First-principles data

When Ba7Fe2KNb3O24Ti3 (P3m1) is calculated with r2SCAN+U (remark: the magnetic order is undecided), the net moment is 0.0 μB/atom.

We ran r²SCAN on Ti2GaO (P63/mmc) (remark: the magnetic order is undecided) and found that its net moment is 0.0 μB/atom.